Computed values

Task: estimate the DFT-PBEsol result for ZrTa3Si2Ge2Te4 (space group Fmm2) (remark: doubtful: it includes the strain energy of another functional's geometry).
Answer: enthalpy of mixing ΔH_mix from the I4mm end members ZrTa₃Si₄Te₄ and ZrTa₃Ge₄Te₄ 6.766 meV/atom